Q: What does r2SCAN give for Bi2Ta3S6 (No. 193)?
A: The modulus of elasticity in shear is 29 GPa and the E-modulus is 76 GPa.

Q: What does r²SCAN+rVV10 give for Ba3In2O6 (No. 139)?
A: The modulus of elasticity in shear is 43 GPa and the E-modulus is 114 GPa.

Q: What does r2SCAN give for U2Al (P6/mmm)?
A: The modulus of elasticity in shear is 41 GPa and the E-modulus is 104 GPa.

Q: What does r2SCAN give for Cr3Si-type Nb3Os?
A: The modulus of elasticity in shear is 95 GPa and the E-modulus is 252 GPa.

Task: estimate the r2SCAN result for GaZr3Te3 (No. 11).
Answer: modulus of elasticity in shear 38 GPa and E-modulus 93 GPa

Q: What does r²SCAN+rVV10 give for La4AsTe3 (Cmmm)?
A: The modulus of elasticity in shear is 32 GPa and the E-modulus is 82 GPa.

Q: What does r2SCAN give for MgZr6Pb (No. 187)?
A: The modulus of elasticity in shear is 44 GPa and the E-modulus is 114 GPa.

Q: What does r2SCAN give for rocksalt TiC (No. 225)?
A: The modulus of elasticity in shear is 193 GPa and the E-modulus is 466 GPa.
In experiments on it, the shear modulus is 188 GPa (isotropic average) and the Young's modulus is 430 GPa (298 K).

Task: estimate the r²SCAN+rVV10 result for SrGa2 (No. 191).
Answer: modulus of elasticity in shear 38 GPa and E-modulus 91 GPa

Q: What does PBEsol give for Cr3GeN (No. 113)?
A: The modulus of elasticity in shear is 108 GPa and the E-modulus is 282 GPa.

Q: What does r2SCAN give for PrMg2Cu9 (P63/mmc)?
A: The modulus of elasticity in shear is 45 GPa and the E-modulus is 118 GPa.

Task: estimate the r2SCAN result for PrAgAl (No. 62).
Answer: modulus of elasticity in shear 27 GPa and E-modulus 70 GPa

Q: What does PBEsol give for La4Ga2O9 (P21/c)?
A: The modulus of elasticity in shear is 48 GPa and the E-modulus is 127 GPa.

Task: estimate the r2SCAN result for TlSnS3 (No. 2).
Answer: modulus of elasticity in shear 8 GPa and E-modulus 22 GPa

Q: What does r²SCAN+rVV10 give for BiInO2 (No. 74)?
A: The modulus of elasticity in shear is 19 GPa and the E-modulus is 47 GPa.

Q: What does r2SCAN give for CoMnN2 (R3m)?
A: The modulus of elasticity in shear is 60 GPa and the E-modulus is 159 GPa.

Task: estimate the r2SCAN result for Nb3B4 (No. 71).
Answer: modulus of elasticity in shear 213 GPa and E-modulus 512 GPa

Q: What does r2SCAN give for RhIr5 (No. 65)?
A: The modulus of elasticity in shear is 225 GPa and the E-modulus is 560 GPa.

Q: What does r2SCAN give for AgGa7Si8O28 (No. 1)?
A: The modulus of elasticity in shear is 64 GPa and the E-modulus is 164 GPa.

Q: What does r2SCAN give for Mn3Co4Al (No. 139)?
A: The modulus of elasticity in shear is 125 GPa and the E-modulus is 311 GPa.

Q: What does PBEsol give for La6Ir2Cu (P-31m)?
A: The modulus of elasticity in shear is 10 GPa and the E-modulus is 28 GPa.

Task: estimate the r2SCAN result for Sr3Sc(BO3)3 (No. 148).
Answer: modulus of elasticity in shear 48 GPa and E-modulus 123 GPa

Task: estimate the r2SCAN result for Co4Ni5 (No. 139).
Answer: modulus of elasticity in shear 92 GPa and E-modulus 242 GPa

Task: estimate the LDA result for ZrTaC2 (No. 166).
Answer: modulus of elasticity in shear 216 GPa and E-modulus 522 GPa